Calculated properties

Task: estimate the binary-encounter-Bethe (BEB) theory on G0W0 levels//ωB97X-D3(BJ) result for gaseous CH2FCF3 (name: 1,1,1,2-tetrafluoroethane) (remark: not checked against measurements).
Answer: total electron-impact ionization cross section at 15 eV 0.0676 Å², total electron-impact ionization cross section at 20 eV 0.957 Å², total electron-impact ionization cross section at 30 eV 3.51 Å², total electron-impact ionization cross section at 50 eV 6.48 Å², total electron-impact ionization cross section at 70 eV 7.76 Å² and total electron-impact ionization cross section at 100 eV 8.37 Å²